We ran SCAN+rVV10 on the (010) surface of Rh2Si (Pnma) (7.8 Å film) and found that its DOS within ~0.2 eV of EF is 0.797 states/eV per atom.
We ran DFT (PBEsol) on a (001)-oriented Mg5MnPt6 surface (Immm) (18.7 Å slab) and found that its DOS within ~0.2 eV of EF is 0.344 states/eV per atom, its spin polarization near EF is -6.36 % and its highest spin magnetic moment among all atomic sites is 3.852 Bohr magnetons.
We ran HSE06 hybrid DFT on a (110)-oriented Sc4HfCu5 surface (P4/mmm) (9.0 Å slab) and found that its DOS within ~0.2 eV of EF is 0.723 states/eV per atom.
We ran r2SCAN+SOC on a (110)-oriented HfPd2Ag surface (P4/mmm) (4.8 Å slab) and found that its DOS within ~0.2 eV of EF is 0.423 states/eV per atom.
When a (100)-oriented LaAgSb2 surface (P4/nmm) (4.4 Å slab) is calculated with r2SCAN meta-GGA (remark: doubtful), the DOS within ~0.2 eV of EF is 0.319 states/eV per atom.
When the (10-10) surface of NiAs-type CoS (P63/mmc) (14.3 Å film) is calculated with HISS, the DOS within ~0.2 eV of EF is 0.335 states/eV per atom.
We ran DFT-LDA on the (100) surface of U2Co2Al (P4/mbm) (14.0 Å film) and found that its DOS within ~0.2 eV of EF is 1.878 states/eV per atom, its spin polarization near EF is 34.03 % and its highest spin magnetic moment among all atomic sites is 1.818 Bohr magnetons.
When LaIrAuGa2 (P4/nmm) is calculated with OFR2, the DOS within ~0.2 eV of EF is 0.692 states/eV per atom.
We ran HSE06 hybrid DFT on a (110)-oriented L21 TiRu2Ge surface (6.4 Å slab) (remark: doubtful) and found that its DOS within ~0.2 eV of EF is 0.450 states/eV per atom.
When a (101)-oriented Fe3B2 surface (P4/mbm) (6.3 Å slab) is calculated with DFT (PBEsol), the DOS within ~0.2 eV of EF is 0.792 states/eV per atom, the spin polarization near EF is -26.98 % and the highest spin magnetic moment among all atomic sites is 2.321 Bohr magnetons.
We ran r2SCAN meta-GGA on GaAl2PAs2 (Immm) and found that its DOS within ~0.2 eV of EF is 0.377 states/eV per atom.
We ran DFT (PBEsol) on the (110) surface of TaRuO4 (I41md) (7.2 Å film) and found that its DOS within ~0.2 eV of EF is 0.521 states/eV per atom, its spin polarization near EF is -24.64 % and its highest spin magnetic moment among all atomic sites is 0.611 Bohr magnetons.